Crystal, Symmetry, Case, Method, Remark, Result
zinc-blende copper monoxide, -, "+2.4% uniaxial strain along [110], other dimensions held", HISS, "doubtful: the cells may differ in a second way, such as a distortion that only some of them made, so their differences needn't come from the stated change", density of states within about 0.2 eV of the Fermi energy 0.676 states/eV per atom; ⟨vF⟩ 4.159 10⁵ m/s; strain energy per atom -2.593 meV/atom; applied uniaxial stress (σ > 0 for tension) 0.212 GPa
TiW3CN3, P-6m2, -, HSE12, -, density of states within about 0.2 eV of the Fermi energy 0.173 states/eV per atom
HfNb4, C2/m, -, optB86b-vdW, -, density of states within about 0.2 eV of the Fermi energy 1.473 states/eV per atom
ZnAuPdSc, "F-43m, cubic", -, LAK, -, density of states within about 0.2 eV of the Fermi energy 0.471 states/eV per atom; ⟨vF⟩ 7.181 10⁵ m/s
PdPtHf4, "P4/mmm, tetragonal", -, LDA, -, density of states within about 0.2 eV of the Fermi energy 0.505 states/eV per atom
Ni2TiZrGe4, "P4mm, tetragonal", at 10 GPa, HISS, -, density of states within about 0.2 eV of the Fermi energy 0.341 states/eV per atom
CuCoW, "Imm2, orthorhombic", -, r²SCAN, -, density of states within about 0.2 eV of the Fermi energy 0.591 states/eV per atom; ⟨vF⟩ 4.068 10⁵ m/s
Rh3Nb, "Pm-3m, cubic", +3% biaxial strain in the (110) plane, r²SCAN, -, density of states within about 0.2 eV of the Fermi energy 0.578 states/eV per atom; ⟨vF⟩ 5.114 10⁵ m/s; strain energy per atom 43.08 meV/atom; average in-plane stress (tensile positive) 15.07 GPa
La2NiGa, R3m, -, SCAN+rVV10, -, density of states within about 0.2 eV of the Fermi energy 0.904 states/eV per atom; ⟨vF⟩ 2.904 10⁵ m/s
Be2HgSnTe4, "P3m1, trigonal", -, rSCAN, -, density of states within about 0.2 eV of the Fermi energy 0.309 states/eV per atom
Al6CuLa, "P4/mmm, tetragonal", -, HSE06, -, density of states within about 0.2 eV of the Fermi energy 0.173 states/eV per atom
CuAuBa2, "R3m, rhombohedral", -, GGA-PBEsol, -, density of states within about 0.2 eV of the Fermi energy 0.669 states/eV per atom; ⟨vF⟩ 3.530 10⁵ m/s; Voigt–Reuss–Hill shear modulus 8.26 GPa; E_Hill 21.72 GPa; elastic modulus C11 47.73 GPa; elastic modulus C12 21.97 GPa
Cu3Rh2, "R-3m, rhombohedral", -, GGA-PBEsol, -, density of states within about 0.2 eV of the Fermi energy 0.850 states/eV per atom; Voigt–Reuss–Hill shear modulus 93.79 GPa; E_Hill 245.0 GPa; elastic modulus C11 379.6 GPa; elastic modulus C12 145.2 GPa; elastic modulus C13 125.1 GPa
VNi, "Pm-3m, cubic", -, r2SCAN+rVV10, -, density of states within about 0.2 eV of the Fermi energy 1.145 states/eV per atom; ⟨vF⟩ 2.956 10⁵ m/s; spin polarisation of the electronic states near the Fermi level 7.31 %; highest spin magnetic moment among all atomic sites 1.567 μB
CrB-type vanadium monoboride, -, -, AM05, -, density of states within about 0.2 eV of the Fermi energy 0.306 states/eV per atom; ⟨vF⟩ 4.035 10⁵ m/s
Al3Ag2La, "P6/mmm, hexagonal", -, r2SCAN+rVV10, -, density of states within about 0.2 eV of the Fermi energy 0.261 states/eV per atom
CrMo3Ru2, R-3m, -2.4% biaxial strain in the (11-20) plane, r²SCAN, -, density of states within about 0.2 eV of the Fermi energy 0.624 states/eV per atom; strain energy per atom 25.32 meV/atom; average in-plane stress (tensile positive) -11.72 GPa
CuAuCa2, "Amm2, orthorhombic", -, LDA, -, density of states within about 0.2 eV of the Fermi energy 0.534 states/eV per atom; ⟨vF⟩ 5.097 10⁵ m/s
AgCrHf, "P4/nmm, tetragonal", -, r²SCAN, -, density of states within about 0.2 eV of the Fermi energy 0.569 states/eV per atom
Mo4NbW, "P-3m1, trigonal", -, rev-vdW-DF2, -, density of states within about 0.2 eV of the Fermi energy 0.540 states/eV per atom
Ti2Zr2GeSi, "P4mm, tetragonal", -, LDA (VWN), -, density of states within about 0.2 eV of the Fermi energy 0.894 states/eV per atom
CuPd2Fe, "P4/mmm, tetragonal", "+1.5% uniaxial strain along [001], other dimensions held", optPBE-vdW, -, density of states within about 0.2 eV of the Fermi energy 0.719 states/eV per atom; ⟨vF⟩ 4.240 10⁵ m/s; spin polarisation of the electronic states near the Fermi level -56.04 %; highest spin magnetic moment among all atomic sites 3.021 μB; strain energy per atom 1.618 meV/atom; applied uniaxial stress (σ > 0 for tension) 2.587 GPa
Al3Ir2La, "P6/mmm, hexagonal", -, LDA, -, density of states within about 0.2 eV of the Fermi energy 0.555 states/eV per atom
BaCaNb2O6, Fm-3m, at 7.5 GPa, SOGGA, -, density of states within about 0.2 eV of the Fermi energy 0.221 states/eV per atom
In2ZnZr, "P4/mmm, tetragonal", -, OFR2, -, density of states within about 0.2 eV of the Fermi energy 0.252 states/eV per atom; ⟨vF⟩ 8.512 10⁵ m/s
SnNiPtSc, "F-43m, cubic", -, vdW-DF3-opt1, -, density of states within about 0.2 eV of the Fermi energy 0.583 states/eV per atom; ⟨vF⟩ 4.615 10⁵ m/s
ZnRh2Si, "P4/mmm, tetragonal", -, r²SCAN, -, "density of states within about 0.2 eV of the Fermi energy 0.340 states/eV per atom; ⟨vF⟩ 5.449 10⁵ m/s; direction-averaged Drude plasma frequency 5.254 eV; ωp (basal plane) 4.904 eV; bare c-axis plasma frequency ωp,c 5.891 eV; product of resistivity and electron mean free path, averaged over directions 13.58 10⁻¹⁶ Ω m²"
RuNi, "Pm-3m, cubic", on the lattice of NiMn, HISS, -, density of states within about 0.2 eV of the Fermi energy 0.563 states/eV per atom; spin polarisation of the electronic states near the Fermi level -77.97 %; highest spin magnetic moment among all atomic sites 2.319 μB
Re2WS5Te, "Cm, monoclinic", -, r²SCAN, -, density of states within about 0.2 eV of the Fermi energy 0.230 states/eV per atom
half-Heusler SnPtSc, -, -, HSE06, -, density of states within about 0.2 eV of the Fermi energy 0.691 states/eV per atom; ⟨vF⟩ 4.690 10⁵ m/s
PdCo2FeN, "P4/mmm, tetragonal", +3.38% shear strain between [110] and [001], HSE06, -, density of states within about 0.2 eV of the Fermi energy 0.241 states/eV per atom; spin polarisation of the electronic states near the Fermi level -70.38 %; highest spin magnetic moment among all atomic sites 3.287 μB; strain energy per atom 2.889 meV/atom; shear stress τ 2.228 GPa
AuCo3Ca2, "R-3m, rhombohedral", -1% biaxial strain in the (10-10) plane, HSE06, -, density of states within about 0.2 eV of the Fermi energy 0.202 states/eV per atom; spin polarisation of the electronic states near the Fermi level 16.98 %; highest spin magnetic moment among all atomic sites 1.886 μB; strain energy per atom 1.473 meV/atom; average in-plane stress (tensile positive) -1.344 GPa